Simulation summary

At the r²SCAN+SOC level, NaLuSiO4 in #62 shows a r2SCAN gap with the coupling of 4.86 eV. At the r²SCAN+rVV10 shifted to the HSE06 gap level, C2H6ONCl in #11 shows a refractive index at 589 nm (along b) of 1.53, a refractive index at 589 nm (at 15° from a) of 1.62 and a refractive index at 589 nm (at 29° from c) of 1.75. At the r²SCAN+rVV10 level, CsRb3Au2P2 in Pm shows a distance to the next valence band of 0.79 eV. At the DFT-r2SCAN level, the Nb-Ni-Pt compound NbNi2Pt2 in #15 shows a field gradient Vzz (Nb) of -3.79 ×10²¹ V/m², a field gradient's asymmetry (Nb) of 0.78, a quadrupole coupling size (Nb) of 29.4 MHz, a highest NQR line (Nb) of 4.64 MHz, a field gradient Vzz (Ni) of -2.53 ×10²¹ V/m² and a field gradient's asymmetry (Ni) of 0.25. At the r²SCAN+rVV10 level, PaBrCl3 in #12 shows a mean Bader basin volume (Pa) of 19.0 Å³, a mean Bader basin volume (Br) of 33.4 Å³ and a mean Bader basin volume (Cl) of 28.2 Å³. According to DFT-r2SCAN, SrPd7Bi2P2 (strontium palladium bismuth phosphide) in #12 has a colour CIELAB (L*) of 75, a colour CIELAB (a*) of 1, a colour CIELAB (b*) of 2 and a colour CIELAB (C*) of 2. According to DFT-r2SCAN, β-sodium metavanadate in #62 has a mean Bader basin volume (Na) of 8.7 Å³, a mean Bader basin volume (V) of 7.2 Å³ and a mean Bader basin volume (O) of 17.6 Å³. At the DFT-r2SCAN level, the Hf-Cu-Sn compound Hf3Cu4Sn2 in #189 shows a field gradient Vzz (Hf) of -7.60 ×10²¹ V/m², a field gradient's asymmetry (Hf) of 0.44, a quadrupole coupling size (Hf) of 620 MHz, a highest NQR line (Hf) of 130 MHz, a field gradient Vzz (Sn) of -7.23 ×10²¹ V/m² and a field gradient's asymmetry (Sn) of 0.00. At the r²SCAN+U level, Cs4Np3O10 in I4/mmm shows an electrons per atom (filled shells, O 2p) of 4.7 and a band centre from the valence band top (filled shells, O 2p) of -3.28 eV. At the DFT-r2SCAN level, magnesium cobalt hydride in #107 shows an energy above hull of 12 meV/atom, a cohesive energy of 2.77 eV/atom and a density of 2.92 g/cm³. Experiment gives Mg2CoH5 (P4/nmm) a density of 2.882 g/cm³. According to DFT-r2SCAN, Mg2Pd2Zn3 in C2/m (remark: metallic, and in good metals electrons carry most of the heat) has a bulk over shear modulus of 3.27, a longitudinal sound speed of 4.13 km/s, a transverse sound speed of 1.92 km/s, a mean sound speed of 2.17 km/s, a Debye temperature of 255 K and a minimum lattice thermal conductivity of 0.69 W/(m K). At the r²SCAN+SOC level, C12H10BrNO in #2 shows a valence spin splitting of 0.00 meV, a valence spin splitting coefficient α of 0.00 eV Å, a conduction spin splitting of 0.00 meV and a conduction spin splitting coefficient α of 0.00 eV Å.